Computed values

Crystal	Case	Method	Remark	Result
orthorhombic antipolar ZrO2 (space group No. 61, Pbca) containing gallium on 6.25% of its cation sites and charge-balancing oxygen vacancies on 1.56% of its O sites	on a (111) polar-phase template at +3% epitaxial strain, in its own energetically favored orientation, one Zr30Ga2O63 quasirandom configuration	HSE06 on r²SCAN+rVV10 geometries	not checked against measurements	computed band gap Eg (counting any defect levels) 5.21 eV
perovskite NaTaO3	(111) film at -2% biaxial strain, space group P21/c	HSE06 on r²SCAN+rVV10 geometries	not checked against measurements	computed band gap Eg 4.41 eV
antiparallel bilayer of H-WTe2 on SnS2 in AbC AcA stacking	stacking listed bottom to top, anions in uppercase, layers strained to a common in-plane lattice constant	rev-vdW-DF2 with spin-orbit coupling	not checked against measurements; rough, as the gap is nearly or fully closed; a negative gap means that bands overlap	computed band gap Eg -0.03 eV
orthorhombic antipolar ZrO2 (space group No. 61, Pbca) containing lutetium on 6.25% of its cation sites and charge-balancing oxygen vacancies on 1.56% of its O sites	on a (111) polar-phase template at +2% epitaxial strain, in its own energetically favored orientation, one Zr30Lu2O63 quasirandom configuration	PBEsol	not checked against measurements	computed band gap Eg (counting any defect levels) 3.53 eV
antipolar orthorhombic (Pbca) Hf0.5Zr0.5O2 with La on 6.25% of the cation sites and Ta on 6.25% of the cation sites	clamped to the polar phase's (001) plane at 0% biaxial strain, in its own lowest orientation, one quasi-random Hf14Zr14La2Ta2O64 cell	HSE06 on r²SCAN+rVV10 geometries	not checked against measurements	computed band gap Eg (counting any defect levels) 5.19 eV
polar orthorhombic (Pca21) Hf0.25Zr0.75O2 with Ca on 3.12% of the cation sites and compensating vacancies on 1.56% of the O sites	stress-free, one quasi-random Zr24Hf7CaO63 cell, uniform polarization reversal through the tetragonal structure	HSE06 on r²SCAN+rVV10 geometries	-	computed band gap Eg (at the transition state) 5.41 eV
polar Pca2₁ Hf0.5Zr0.5O2 with cation-site fractions of 6.25% Ba and 12.5% Nb	σ = 0, one Hf13Zr13Nb4Ba2O64 SQS supercell, coherent polarization reversal with polar/spacer layer exchange	HSE06 on r²SCAN+rVV10 geometries	another path to the same state is lower	computed band gap Eg (at the transition state) 4.18 eV
bilayer of GaSe-type GaInS2 (S-In-Ga-S from the bottom) on SnS2 in AbC BaaB stacking	stacking listed bottom to top, anions in uppercase, layers strained to a common in-plane lattice constant	rev-vdW-DF2 with spin-orbit coupling	not checked against measurements	computed band gap Eg 1.09 eV
wurtzite AlN with Mg on 8.33% of the cation sites and Zr on 8.33% of the cation sites	(0001) film at -1% biaxial strain, one quasi-random Al40Mg4Zr4N48 cell, lowest unconstrained path found for polarization reversal in 48 formula units	HSE06 on r²SCAN+rVV10 geometries	-	computed band gap Eg (at the transition state) 3.79 eV
rutile TiO2 with 1 Sc_Ti and 1 Li_i per 16-f.u. cell	stress-free P1 structure, lowest-energy arrangement identified	DD-PBE0 on r²SCAN+rVV10 geometries	not checked against measurements; the rutile cell can't hold a distortion that may lower it	computed band gap Eg 3.18 eV
(Ba, Zr) co-substituted perovskite CaTiO3 (1 Ba on Ca sites and 1 Zr on Ti sites per 8 formula units)	P1, one SQS, σij = 0	DD-PBE0 on r²SCAN+rVV10 geometries	not checked against measurements	computed band gap Eg 4.13 eV
polar Pca2₁ ZrO2 with cation-site fractions of 9.38% Y and 9.38% V	zero stress, single Zr26Y3V3O64 SQS, lowest-energy unconstrained switching path found, 32 f.u. reversed	HSE06 on r²SCAN+rVV10 geometries	the polar phase is strongly distorted	computed band gap Eg (at the transition state) 3.57 eV
Cd-doped wurtzite ZnS with Cd on 33.3% of cation sites	zero stress, single Zn32Cd16S48 SQS, lowest-energy unconstrained switching path found, 48 f.u. reversed	HSE06 on r²SCAN+rVV10 geometries	-	computed band gap Eg (at the transition state) 2.93 eV
a bilayer of PtSSe (Se-Pt-S from the bottom) on ZrS2 in AbC AbC stacking	sites lettered from the bottom, anions in capitals, strained to a common lattice	r²SCAN+rVV10	not checked against measurements	computed band gap Eg 0.62 eV
tetragonal (P42/nmc) Hf0.25Zr0.75O2 with Y on 12.5% of the cation sites and compensating vacancies on 3.12% of the O sites	stress-free, one quasi-random Zr21Hf7Y4O62 cell	HSE06 on r²SCAN+rVV10 geometries	not checked against measurements	computed band gap Eg (counting any defect levels) 5.60 eV
layered hexagonal phase of AlN containing calcium at 16.7% and titanium at 16.7% of the cation sites, constrained to stay flat	wz (0001) in-plane lattice, ε∥ = +2%, 1 SQS, Al32Ca8Ti8N48	r²SCAN	the same calculation in HSE06 missed its lab check	computed band gap Eg (counting any defect levels) 0.71 eV